Simulation summary

LaPt [Cmcm, orthorhombic] was studied in r²SCAN + Boltzmann transport (remark: this method missed its lab check), where its phonon-limited resistivity at 673 K (along a) equals 45.3 μΩ cm, its phonon-limited resistivity at 673 K (along b) equals 58.7 μΩ cm, its phonon-limited resistivity at 673 K (along c) equals 32.8 μΩ cm and its phonon-limited resistivity at 673 K (averaged over directions) equals 43.1 μΩ cm. Within PBEsol + Boltzmann transport, D023 zirconium trialuminide (D023 structure) (remark: the same calculation in r2SCAN missed its lab check) is found to have a phonon-limited resistivity at 673 K (along a) of 20.7 μΩ cm, a phonon-limited resistivity at 673 K (along c) of 42.6 μΩ cm and a phonon-limited resistivity at 673 K (averaged over directions) of 25.0 μΩ cm. Within RPBE + Boltzmann transport, WRh3 [P63/mmc, hexagonal] (remark: the same calculation in r2SCAN missed its lab check) is found to have a phonon-limited resistivity at 673 K (along a) of 54.8 μΩ cm, a phonon-limited resistivity at 673 K (along c) of 45.9 μΩ cm and a phonon-limited resistivity at 673 K (averaged over directions) of 51.4 μΩ cm. Within RPBE + Boltzmann transport, hexagonal PtPb (remark: the same calculation in r2SCAN missed its lab check) is found to have a phonon-limited resistivity at 673 K (along a) of 39.3 μΩ cm, a phonon-limited resistivity at 673 K (along c) of 75.5 μΩ cm and a phonon-limited resistivity at 673 K (averaged over directions) of 46.8 μΩ cm. C40 NbSi2 [P6222] was studied in r²SCAN + Boltzmann transport (remark: this method missed its lab check), where its phonon-limited resistivity at 673 K (along a) equals 104 μΩ cm, its phonon-limited resistivity at 673 K (along c) equals 55.5 μΩ cm and its phonon-limited resistivity at 673 K (averaged over directions) equals 80.6 μΩ cm. Within r²SCAN + Boltzmann transport, rutile iridium oxide (remark: this method missed its lab check) is found to have a phonon-limited resistivity at 673 K (along a) of 25.2 μΩ cm, a phonon-limited resistivity at 673 K (along c) of 41.9 μΩ cm and a phonon-limited resistivity at 673 K (averaged over directions) of 29.1 μΩ cm. PdBi [P63/mmc, hexagonal] was studied in RPBE + Boltzmann transport (remark: the same calculation in r2SCAN missed its lab check), where its phonon-limited resistivity at 673 K (along a) equals 28.6 μΩ cm, its phonon-limited resistivity at 673 K (along c) equals 37.5 μΩ cm and its phonon-limited resistivity at 673 K (averaged over directions) equals 31.1 μΩ cm. nickel monosilicide [Pmmn, orthorhombic] (with the a axis shorter than b) was studied in RPBE + Boltzmann transport (remark: the same calculation in r2SCAN missed its lab check), where its phonon-limited resistivity at 673 K (along a) equals 31.3 μΩ cm, its phonon-limited resistivity at 673 K (along b) equals 29.9 μΩ cm, its phonon-limited resistivity at 673 K (along c) equals 19.3 μΩ cm and its phonon-limited resistivity at 673 K (averaged over directions) equals 25.6 μΩ cm. Within r²SCAN + Boltzmann transport, HfNi2Si2 [I4/mmm, tetragonal] (remark: this method missed its lab check) is found to have a phonon-limited resistivity at 673 K (along a) of 37.3 μΩ cm, a phonon-limited resistivity at 673 K (along c) of 20.1 μΩ cm and a phonon-limited resistivity at 673 K (averaged over directions) of 29.0 μΩ cm. hcp Re [P63/mmc] was studied in r²SCAN + spin-orbit coupling + Boltzmann transport (remark: the phonons aren't converged; the lattice has imaginary phonons at 295 K in one or more functionals), where its phonon-limited resistivity at 673 K (along a) equals 42.1 μΩ cm, its phonon-limited resistivity at 673 K (along c) equals 33.8 μΩ cm and its phonon-limited resistivity at 673 K (averaged over directions) equals 38.9 μΩ cm. Within PBEsol + Boltzmann transport, AlB2-type tantalum diboride (remark: the same calculation in r2SCAN missed its lab check) is found to have a phonon-limited resistivity at 673 K (along a) of 25.0 μΩ cm, a phonon-limited resistivity at 673 K (along c) of 24.1 μΩ cm and a phonon-limited resistivity at 673 K (averaged over directions) of 24.7 μΩ cm. Within r²SCAN + spin-orbit coupling + Boltzmann transport, Zr2Si [I4/mcm] (remark: the same calculation in r2SCAN missed its lab check) is found to have a phonon-limited resistivity at 673 K (along a) of 76.5 μΩ cm, a phonon-limited resistivity at 673 K (along c) of 28.3 μΩ cm and a phonon-limited resistivity at 673 K (averaged over directions) of 48.8 μΩ cm.